diamond cubic Si, (Au_Si + Hᵢ) complex, charge +1, spin 1/2, about C1 symmetry, nucleus: Si with 4 Si at 2.35 to 2.36 Å, 3.8 Å from the atom with the most spin by DD-PBE0 on HSE06 geometries (remark: the isotropic part lacks core polarization) => isotropic ²⁹Si hyperfine coupling a -15.8 MHz, axial ²⁹Si hyperfine coupling b (A∥ = a + 2b) -4.56 MHz
clean TiN(100) surface, tricarbonyl(trimethylenemethane)ruthenium adsorbed on a full inhibitor layer of hexafluoroacetylacetone (enol) (bound by Hhfac → C5HO2F6* + ½ H2; 2.8 per nm²), less one molecule per cell,, 1.78 nm² surface unit cell by transition-state theory on optB88-vdW//r2SCAN+rVV10 (remark: not checked against measurements; its electronic state is in doubt; with estimated vibrations) => Arrhenius activation energy of molecular desorption (250 °C) 0.69 eV, log10 of the rate constant of molecular desorption in s⁻¹ (150 °C) 9.3, log10 of the rate constant of molecular desorption in s⁻¹ (250 °C) 10.9, log10 of the rate constant of molecular desorption in s⁻¹ (350 °C) 12.0